Simulation summary

At the DFT (PBEsol) level, W2MoSiC4 [P3m1] shows a lowest optical-branch frequency at the BZ center (negative for an imaginary mode) of 35.21 cm^-1.
At the r2SCAN+rVV10 level, tetragonal Cd2GeS4 [I-42m] shows a hole effective mass (harmonic mean over directions) of 0.841 m0.
According to PET-MAD-S 1.6 (machine-learned potential), Cs4AuIBrCl [P2/m] has an incompressibility of 11 GPa.
According to PET-OMat-S (machine-learned potential), LiScSn2O6 [R3] (-2.4% uniaxial strain along [0001]) has a lowest optical-branch frequency at the BZ center (negative for an imaginary mode) of 157.7 cm^-1.
According to revTPSS, Cd4SnSb [P4/mmm] has a mean density of states in a window of roughly ±0.2 eV centred on E_F of 0.463 states/eV per atom.
According to HISS, La7In [Fm-3m] (+3% uniaxial strain along [110]) (remark: without LO-TO splitting) has a highest-frequency Γ mode without LO–TO splitting of 92 cm^-1.
At the DFT (LDA) level, hexagonal WV3S8 [P-6m2] (on the lattice of WMo3S8) shows a mean density of states in a window of roughly ±0.4 eV centred on E_F of 0.597 states/eV per atom, a spin polarization P close to the Fermi level of -1.38 % and a highest spin moment of any atom of 0.290 μ_B.
At the DFT (r2SCAN) level, TlMgScI2Br4 [C2] shows a formation energy from the elements of -1.64 eV per atom.
At the MACE-MPA-0 (machine-learned potential) level, triclinic Mg4Zn3HgAs4 [P1] (remark: doubtful: it relaxed to a cell whose proportions differ from the given one's by over 8%; without LO-TO splitting) shows a highest-frequency Γ mode without LO–TO splitting of 235 cm^-1.
According to r2SCAN+SOC, monoclinic BaCaCu2AsP [C2/m] has a computed VBM–CBM gap of 0.00 eV.
At the DFT (PBEsol) level, triclinic AlGa3S2Te4 [P1] shows a static dielectric constant κ of 12.2.
According to DFT (PBEsol), cubic Mn3Pt [Pm-3m] has an average volume per atom of 11.6 Å³/atom.
At the GLLB-SC level, B3 aluminum phosphide (+3% biaxial strain in the (111) plane, other dimensions held) shows a computed lowest direct bandgap of 4.047 eV. Experiment gives unstrained AlP (zincblende, F-43m) a smallest direct gap of 3.63 eV (at zone centre, extrapolated to 0 K).
At the PET-MAD-S 1.6 (machine-learned potential) level, tetragonal Cd3WN4 [I-42m] shows a formation energy from the elements of -0.12 eV per atom.
At the DFT (r2SCAN) level, orthorhombic Cu2SnTe3 [Imm2] (at 4.5 GPa) shows a d_max from Te to its first coordination shell of 2.806 Å and a relative volume variation of -7.073 %.
At the PET-OMat-S (machine-learned potential) level, orthorhombic Nb5Pt [Cmmm] shows a formation energy from the elements of -0.24 eV per atom.
According to SevenNet-l3i5+D3(BJ) (machine-learned potential), orthorhombic Na2AgBr3 [Immm] has a lowest optical-branch frequency at the BZ center (negative for an imaginary mode) of 42.14 cm^-1.
At the MACE-MPA-0 (machine-learned potential) level, Au2ZnSiS4 [I-4] shows an average volume per atom of 21.0 Å³/atom.
At the DFT (PBEsol) level, hexagonal Sr3BAsO3 [P6_3/mmc] shows an average volume per atom of 19.3 Å³/atom.
According to DFT (LDA), orthorhombic BeHgZnSe3 [Imm2] has a m_e* of 0.08 m0.
At the hybrid DFT (HSE06) level, orthorhombic B4P2AsSb [Amm2] shows a computed lowest direct bandgap of 1.419 eV.
According to DFT (LDA), trigonal Cd3HgS2Te2 [P3m1] has a lowest optical-branch frequency at the BZ center (negative for an imaginary mode) of 18.57 cm^-1.
According to hybrid DFT (HSE06), trigonal Pt9AlGa2 [P-3m1] has a mean density of states in a window of roughly ±0.4 eV centred on E_F of 0.477 states/eV per atom, a highest zone-center phonon frequency of the computed cell of 228.9 cm^-1 and an alloy formation enthalpy from the Pm-3m parent compounds Pt3Al and Pt3Ga of 0.369 meV atom⁻¹.
At the hybrid DFT (HSE06) level, half-Heusler TiPtGe [F-43m] (-0.8% biaxial strain in the (001) plane) shows an average volume per atom of 17.3 Å³/atom.
At the rVV10 level, triclinic gallium trichloride [P-1] (remark: without LO-TO splitting) shows a highest-frequency Γ mode without LO–TO splitting of 424 cm^-1.
According to DFT (r2SCAN), orthorhombic BaCu3O4 [Cmmm] (+1.5% uniaxial strain along [001]) has a mean transverse strain ε_trans of -0.127 %.
According to DFT (r2SCAN), LaBiO2Se [P21/m] (+1.5% uniaxial strain along [001]) has a lowest optical-branch frequency at the BZ center (negative for an imaginary mode) of 60.28 cm^-1, a one-third of the trace of the high-frequency dielectric tensor of 6.519 and a polarization-averaged long-wavelength refractive index of 2.553.
According to DFT (PBEsol), cubic KNaBaSn [F-43m] has an incompressibility of 19 GPa.
According to HSE06+D3, monoclinic AuPS2 [Cm] (+1.6% uniaxial strain along [001]) has a computed lowest direct bandgap of 1.240 eV, a strain energy of 0.883 meV atom⁻¹ and a uniaxial stress σ (positive in tension) of 0.855 GPa.
At the hybrid DFT (HSE06) level, ZnCdSn2P2As2 [C2] shows a mass density of 5.111 g cm⁻³, an avg. NN distance r_NN of 2.487 Å, a lattice parameter along the a axis of 8.320 Å, a lattice parameter b of 11.72 Å, a lattice parameter c of 5.874 Å and an interaxial angle β in the conventional cell of 134.7 °.
According to PET-OMat-S (machine-learned potential), rhombohedral Cs3Cu3As2 [R-3m] has an elastic stiffness c44 of 6.32 GPa, a highest zone-center phonon frequency of the computed cell of 269.5 cm^-1, a Hill-averaged Poisson ratio of 0.384, an aggregate compressional wave velocity V_P of 2.284 km s⁻¹, an aggregate shear-wave velocity V_S of 0.992 km s⁻¹ and a Debye temperature derived from elastic moduli of 105.9 K.
At the DFT (r2SCAN) level, rhombohedral HgPbF6 [R-3] shows a static dielectric constant κ of 9.0.